Calculated properties

Calculations on ScIrS$_{3}$ in P2$_{1}$/m with r2SCAN+rVV10 yield an energy of formation of -1.3 eV/atom. Calculations on Ho$_{2}$Mn$_{2}$Fe$_{2}$Ge$_{2}$CN in C2/m with DFT-r2SCAN yield an energy of formation of -0.6 eV/atom. With DFT-r2SCAN, we obtain for Ga5C4 in P63/mmc a density of 5.91 g/cm³, an energy above competing phases of 526 meV/atom, a cohesive energy of 4.44 eV/atom and a states at Fermi level of 0.21 per eV per atom. Calculations on ZnSi$_{2}$Bi$_{2}$ in R-3m with r2SCAN+rVV10 yield a volume of 25 Å³/atom. With DFT-r2SCAN, we obtain for the (0001) facet of CoFe$_{2}$GeTe$_{2}$ in R3m a surface energy of 0.1 J/m2. With r2SCAN+rVV10, we obtain for ScTi$_{3}$Sb$_{4}$ in P-3m1 a net moment of 0.0 μB/atom. Calculations on Cr3Fe3BeGe2 in P-62m with DFT-r2SCAN yield a volume of 13 Å³/atom. Experiment gives InVO4 (phase not stated) a density of 4.61 g/cm³ (crystalline phase). Calculations on InVO$_{4}$ in P-1 with DFT-r2SCAN yield a density of 5.61 g/cm³ and a cohesive energy of 5.30 eV/atom. Calculations on V$_{3}$AsO$_{8}$ in P-42$_{1}$m with r2SCAN+U yield a volume of 10 Å³/atom. Calculations on K$_{2}$RuO$_{2}$ in P-42m with DFT-r2SCAN yield a shear modulus of 10 GPa and a Young's modulus of 25 GPa. Calculations on RuSi2O6 in P42/mnm with DFT-r2SCAN yield a density of 5.36 g/cm³, an energy above competing phases of 166 meV/atom and a cohesive energy of 5.88 eV/atom. With r2SCAN+U, we obtain for MnVO$_{3}$ in P-1 a shear modulus of 66 GPa and a Young's modulus of 175 GPa.